First-principles data

According to Eliashberg theory (on r2SCAN's linear response, with PBEsol's spin-orbit correction), Sc6OsBi2 intermetallic (space group P-62m) has a Sommerfeld coefficient γ in r2SCAN, with any correction for spin-orbit coupling of 32.92 mJ/(mol K²), a superconducting temperature by anisotropic Eliashberg theory in r2SCAN, with any correction for spin-orbit coupling of 4.8 K, an electron-phonon coupling λ of 0.88, a superconducting temperature by isotropic Eliashberg theory of 4.4 K, a spread of the superconducting gap over the Fermi surface in r2SCAN, with any correction for spin-orbit coupling of 30 % and a London penetration depth without defects in r2SCAN, with any correction for spin-orbit coupling of 153 nm.
At the r2SCAN with the coupling to phonons level, V3Mo2Ru intermetallic (space group Cmmm) shows a Sommerfeld coefficient γ in r2SCAN, with any correction for spin-orbit coupling of 9.55 mJ/(mol K²).
According to r2SCAN with the coupling to phonons, Zr3In (space group Pm-3m) has a Sommerfeld coefficient γ in r2SCAN, with any correction for spin-orbit coupling of 8.86 mJ/(mol K²).
At the r2SCAN with the coupling to phonons level, NiBe4Al intermetallic (space group F-43m) shows a Sommerfeld coefficient γ in r2SCAN, with any correction for spin-orbit coupling of 3.68 mJ/(mol K²).
According to Eliashberg theory (on r2SCAN's linear response, with PBEsol's spin-orbit correction), Pt7Cu intermetallic (space group Fm-3m) has a Sommerfeld coefficient γ in r2SCAN, with any correction for spin-orbit coupling of 33.81 mJ/(mol K²), a superconducting temperature by anisotropic Eliashberg theory in r2SCAN, with any correction for spin-orbit coupling of 0.9 K, an electron-phonon coupling λ in r2SCAN, with any correction for spin-orbit coupling of 0.47, a superconducting temperature by isotropic Eliashberg theory in r2SCAN, with any correction for spin-orbit coupling of 0.6 K, a London penetration depth without defects in r2SCAN, with any correction for spin-orbit coupling of 39 nm and a coherence length without defects in r2SCAN, with any correction for spin-orbit coupling of 604 nm.
According to r2SCAN with the coupling to phonons, the lithium scandium sulfide LiSc3S4 (space group C2/m) (spin-orbit: if heavy) has a Sommerfeld coefficient γ in r2SCAN, with any correction for spin-orbit coupling of 8.99 mJ/(mol K²).
At the r2SCAN with the coupling to phonons level, the palladium germanide Pd2Ge (space group I4/mmm) shows a Sommerfeld coefficient γ in r2SCAN, with any correction for spin-orbit coupling of 2.55 mJ/(mol K²).
According to r2SCAN with the coupling to phonons, SrNiIn4 intermetallic (space group Cmcm) has a Sommerfeld coefficient γ in r2SCAN, with any correction for spin-orbit coupling of 7.01 mJ/(mol K²).
According to Eliashberg theory (on r2SCAN's linear response, with PBEsol's spin-orbit correction), Hf3Sn (space group I4/mmm) has a Sommerfeld coefficient γ in r2SCAN, with any correction for spin-orbit coupling of 7.06 mJ/(mol K²), a superconducting temperature by anisotropic Eliashberg theory in r2SCAN, with any correction for spin-orbit coupling of 0.2 K, an electron-phonon coupling λ of 0.38, a superconducting temperature by isotropic Eliashberg theory of 0.1 K, a London penetration depth without defects in r2SCAN, with any correction for spin-orbit coupling of 61 nm and a coherence length without defects in r2SCAN, with any correction for spin-orbit coupling of 3280 nm.
According to r2SCAN with the coupling to phonons, CsCl-type MgRh has a Sommerfeld coefficient γ in r2SCAN, with any correction for spin-orbit coupling of 2.50 mJ/(mol K²).
According to r2SCAN with the coupling to phonons, Ca2Pd6Be (space group Fm-3m) has a Sommerfeld coefficient γ in r2SCAN, with any correction for spin-orbit coupling of 6.33 mJ/(mol K²).
According to Eliashberg theory (on r2SCAN's linear response, with PBEsol's spin-orbit correction), the nickel platinum boride Ni2PtB (space group Cmcm) has a Sommerfeld coefficient γ in r2SCAN, with any correction for spin-orbit coupling of 5.97 mJ/(mol K²), a superconducting temperature by anisotropic Eliashberg theory in r2SCAN, with any correction for spin-orbit coupling of 0.0 K, an electron-phonon coupling λ of 0.252, a superconducting temperature by isotropic Eliashberg theory in r2SCAN, with any correction for spin-orbit coupling of 0.0 K, a product of λ and the phonons' mean square energy in r2SCAN, with any correction for spin-orbit coupling of 184 meV² and a logarithmic mean energy of the phonons that couple of 17.3 meV.